DFT results

Compound	Symmetry	System	measured	Theory	Remark	E_f [eV/atom]
monoclinic Co2V2O7	C2/c, #15	-	-	DFT-HSE06	doubtful: it includes the strain energy of another functional's geometry	-2.16
PuPt5	R3m	-	PuPt5 (phase not stated): formation enthalpy -265 kJ/mol (298 K, Knudsen effusion mass spectrometry)	PET-OMat-S (machine-learned potential)	-	-0.46
Cs2RhF6	P-3m1	-	-	DFT-HSE06	-	-2.37
triclinic Pb2Cd2SnSe5	P-1, #2	P-1-type order, 60% pairs of dissimilar atoms	-	MACE-MPA-0 (machine-learned potential)	-	-0.51
Sn6GePb5	P3m1	-	-	DFT-r2SCAN	-	0.15
monoclinic Li2InGa4	C2/m, #12	-	-	PET-MAD-S 1.6 (machine-learned potential)	doubtful: it relaxed to a cell whose proportions differ from the given one's by over 8%	-0.10
hexagonal MgCdCu3Ga	P63mc, #186	-	-	r2SCAN+rVV10	doubtful: it includes the strain energy of another functional's geometry	-0.18
tetragonal Ag4In3	I4mm, #107	-	-	DFT-PBEsol	-	0.01
trigonal ZrP2O6Cl2	P-3m1, #164	-	-	MS0	doubtful: it includes the strain energy of another functional's geometry	-2.46
tetragonal HfZr2TiO8	I4/mmm, #139	-	-	DFT-r2SCAN	-	-3.58
Au4Ag4Sn	I4/mmm	-	-	OFR2	doubtful: it includes the strain energy of another functional's geometry	-0.05
CdBi2S4	R-3m	-	-	rev-vdW-DF2	-	-0.53
AlSbO4	Cmcm	-	-	DFT (LDA)	doubtful: it includes the strain energy of another functional's geometry	-2.08
trigonal RuCo4Ni5	P3m1, #156	-	-	AM05	doubtful: it includes the strain energy of another functional's geometry	0.06
monoclinic BaBiO3	C2/m	-	-	DFT-PBEsol	-	-1.94
rhombohedral Rb4AgH5	R-3m, #166	-	-	DFT-HSE06	-	0.03